* ZrTa2C (Cmmm): r2SCAN meta-GGA rigidity modulus 57 GPa, tensile modulus 156 GPa
* Tb2O2Se (P-3m1): r2SCAN+rVV10 rigidity modulus 69 GPa, tensile modulus 176 GPa